Computed values

[DFT-LDA] HfO2 + 12.5 at.% Y + 12.5 at.% Ta (cation basis), orthorhombic Pbca, antipolar, cell and ions relaxed to zero stress, single Hf24Y4Ta4O64 SQS cell (remark: not checked against measurements): shortest cell edge in the pseudocubic setting = 4.970 angstrom, intermediate-length cell edge in the pseudocubic setting = 5.024 angstrom, long-axis lattice parameter of the pseudocubic cell = 5.187 angstrom
[GGA-PBEsol] Al,F-codoped monoclinic HfO2 (P21/c) with Al on 3.12% of cation sites and F on 1.56% of anion sites, cell and ions relaxed to zero stress, single Hf31AlO63F SQS cell (remark: not checked against measurements): shortest cell edge in the pseudocubic setting = 5.092 angstrom, intermediate-length cell edge in the pseudocubic setting = 5.158 angstrom, long-axis lattice parameter of the pseudocubic cell = 5.279 angstrom
[r²SCAN] monoclinic (P21/c) ZrO2 with Mg on 3.12% of the cation sites and compensating vacancies on 1.56% of the O sites, clamped to the polar phase's (001) plane at -3% biaxial strain, in its own lowest orientation, one quasi-random Zr31MgO63 cell (remark: not checked against measurements): shortest cell edge in the pseudocubic setting = 4.918 angstrom, intermediate-length cell edge in the pseudocubic setting = 5.119 angstrom, long-axis lattice parameter of the pseudocubic cell = 5.454 angstrom
[DFT-LDA] ZrO2, antipolar o-phase (Pbca), Nb on 12.5% and compensating vacancies on 3.12% of cation sites, cell and ions relaxed to zero stress, single Zr27Nb4O64 SQS cell (remark: not checked against measurements): shortest cell edge in the pseudocubic setting = 4.957 angstrom, intermediate-length cell edge in the pseudocubic setting = 5.018 angstrom, long-axis lattice parameter of the pseudocubic cell = 5.192 angstrom
[DFT-LDA] O-deficient t-Hf0.75Zr0.25O2 (P42/nmc) with 6.25% of O sites vacant and uncompensated, cell and ions relaxed to zero stress, single Hf24Zr8O60 SQS cell (remark: not checked against measurements): shortest cell edge in the pseudocubic setting = 5.008 angstrom, intermediate-length cell edge in the pseudocubic setting = 5.009 angstrom, long-axis lattice parameter of the pseudocubic cell = 5.088 angstrom
[GGA-PBEsol] ZrO2 + 12.5 at.% Sc + 12.5 at.% Nb (cation basis), orthorhombic Pbca, antipolar, cell and ions relaxed to zero stress, single Zr24Sc4Nb4O64 SQS cell (remark: not checked against measurements): shortest cell edge in the pseudocubic setting = 4.988 angstrom, intermediate-length cell edge in the pseudocubic setting = 5.047 angstrom, long-axis lattice parameter of the pseudocubic cell = 5.219 angstrom
[DFT-LDA] monoclinic (P21/c) ZrO2 with Al on 6.25% of the cation sites and compensating vacancies on 1.56% of the O sites, clamped to the polar phase's (111) plane at +3% biaxial strain, in its own lowest orientation, one quasi-random Zr30Al2O63 cell (remark: not checked against measurements): shortest cell edge in the pseudocubic setting = 4.942 angstrom, intermediate-length cell edge in the pseudocubic setting = 5.088 angstrom, long-axis lattice parameter of the pseudocubic cell = 5.282 angstrom
[DFT-LDA] tetragonal Hf0.5Zr0.5O2 (P42/nmc) whose cation sites are 3.12% Al and 3.12% Ga and whose O sites are 1.56% vacant for charge compensation, cell and ions relaxed to zero stress, single Hf15Zr15AlGaO63 SQS cell (remark: not checked against measurements): shortest cell edge in the pseudocubic setting = 5.005 angstrom, intermediate-length cell edge in the pseudocubic setting = 5.007 angstrom, long-axis lattice parameter of the pseudocubic cell = 5.095 angstrom
[DFT-LDA] polar orthorhombic (Pca21) ZrO2 with Y on 6.25% of the cation sites and compensating vacancies on 1.56% of the O sites, on a (001) polar-phase template at 0% epitaxial strain, in its own energetically favored orientation, one Zr30Y2O63 quasirandom configuration (remark: not checked against measurements): shortest cell edge in the pseudocubic setting = 5.032 angstrom, intermediate-length cell edge in the pseudocubic setting = 5.060 angstrom, long-axis lattice parameter of the pseudocubic cell = 5.220 angstrom
[r2SCAN+rVV10] Si-doped tetragonal Hf0.5Zr0.5O2 (P42/nmc) with 6.25% of the cation sites substituted, on a (111) polar-phase template at -3% epitaxial strain, in its own energetically favored orientation, one Hf15Zr15Si2O64 quasirandom configuration (remark: not checked against measurements; the tetragonal cell is distorted, and is tetragonal only on average): shortest cell edge in the pseudocubic setting = 5.042 angstrom, intermediate-length cell edge in the pseudocubic setting = 5.093 angstrom, long-axis lattice parameter of the pseudocubic cell = 5.221 angstrom
[HSE] P42/nmc ZrO2 containing 3.12 cation% Ge and non-compensating O vacancies on 1.56% of the O sublattice, cell and ions relaxed to zero stress, single Zr31GeO63 SQS cell (remark: not checked against measurements): shortest cell edge in the pseudocubic setting = 5.075 angstrom, intermediate-length cell edge in the pseudocubic setting = 5.075 angstrom, long-axis lattice parameter of the pseudocubic cell = 5.202 angstrom
[r2SCAN+rVV10] ZrO2:Y,F (antipolar Pbca, Y = 3.12% of cations, F = 1.56% of anions), cell and ions relaxed to zero stress, single Zr31YO63F SQS cell (remark: not checked against measurements): shortest cell edge in the pseudocubic setting = 5.042 angstrom, intermediate-length cell edge in the pseudocubic setting = 5.096 angstrom, long-axis lattice parameter of the pseudocubic cell = 5.267 angstrom